r2SCAN predicts that PdCuIn2Bi (P3m1) has a ρ_calc of 9.365 g/cc, an average nearest-neighbor distance of 2.799 angstrom, a cell parameter a of 4.514 angstrom, a unit-cell parameter c of 6.116 angstrom and a mean separation ⟨d⟩ between copper and its 11 closest neighbors of 2.992 angstrom.